Calculated properties

Within hybrid DFT (HSE06), sodium hexafluorohafnate (Na2HfF6) (space group R3) is found to have a calculated least direct gap of 9.32 eV, a density of 3.84 g/cm³ and an energy above competing phases of 30 meV/atom.
Sb2O6S (space group P2_12_12) (no spin) was studied in DFT-PBE, where its calculated least direct gap equals 4.10 eV.